At the PET-MAD-S 1.6 (machine-learned potential) level, Ga4PSb3 (space group Pmm2) shows a formation energy of -0.26 eV per atom. According to rVV10, hexagonal B1 In1 N2 (space group P-6m2, #187) has a formation energy of 1.16 eV per atom.